First-principles data

Formula & System & Method & max. bond angle Br-Ga-N [degrees] \\
\hline
gaseous GaBr3(NHMe2)⁻ & doublet, anion of: tribromo(dimethylamine)gallium & ωB97X-D3(BJ) & 93 \\